Computed values

Compound; Space group; Theory; Result
KBaF3; No. 161; r²SCAN; average volume per atom 21.8 Å³/atom
Ba2SmMoO6; No. 225; PBE; E_f -2.74 eV per atom
FrPbI3; No. 62; r2SCAN+rVV10; computed band gap 2.87 eV
Yb2Ta2WGe4; No. 14; r²SCAN; E_f -0.51 eV per atom